Simulation summary

crystal  system  method  remark  result
gas-phase protolysis Ni(acac)2 + N2H4 → Ni(NH2NH)(acac) + Hacac  Hacac: acetylacetone (enol), acac: acetylacetonate  ωB97X-D3(BJ)  a ground state's spin is unsure  Ni-O distance (reacting bond in the first reactant) 1.93 Å; Ni-O Mayer bond order (reacting bond in the first reactant) 1.03; Hirshfeld charge on the Ni in the first reactant 0.42 e
gaseous NiOF  name: fluorooxonickel  ωB97X-D3(BJ)  -  Ni-O distance 1.604 Å; Ni-F distance 1.735 Å; F-Ni-O angle 180 degrees
an intermediate of the gas-phase ligand exchange Ni(acac)2 + AlH3 → NiH(acac) + AlH2(acac)  triplet, with both the old and the new bonds; acac: acetylacetonate  ωB97X-D3(BJ)  -  Ni-O distance (bond that the reaction breaks) 2.03 Å; Ni-O Mayer bond order (bond that the reaction breaks) 0.63; Al-H distance (bond that the reaction breaks) 1.69 Å; Al-H Mayer bond order (bond that the reaction breaks) 0.60; Ni-H distance (bond that the reaction forms) 1.76 Å; Ni-H Mayer bond order (bond that the reaction forms) 0.39
gaseous Ni(dmap)⁻  triplet, anion of: (1-dimethylamino-2-propoxo)nickel  ωB97X-D3(BJ)  a ground state's spin is unsure  Ni-O distance 1.950 Å; Ni-N distance 2.146 Å; N-Ni-O angle 85 degrees
gaseous Ni(OH)(Me-amd)⁻  doublet, anion of: (N,N'-dimethylacetamidinato)(hydroxo)nickel  ωB97X-D3(BJ)  -  Ni-O distance 1.869 Å; shortest Ni-N distance (center to ligand) 2.103 Å; longest Ni-N distance (center to ligand) 2.122 Å; N-Ni-N angle 63 degrees; smallest N-Ni-O angle 147 degrees; largest N-Ni-O angle 150 degrees
gaseous NiOF⁻  triplet, anion of: fluorooxonickel  ωB97X-D3(BJ)  -  Ni-O distance 1.639 Å; Ni-F distance 1.802 Å; F-Ni-O angle 180 degrees
gaseous Ni(dmamp)2⁻  doublet, anion of: bis(1-dimethylamino-2-methyl-2-propoxo)nickel  ωB97X-D3(BJ)  -  Ni-O distance (center to ligand) 2.019 Å; Ni-N distance (center to ligand) 2.140 Å; N-Ni-N angle 180 degrees; smallest N-Ni-O angle 85 degrees; largest N-Ni-O angle 95 degrees; O-Ni-O angle 179 degrees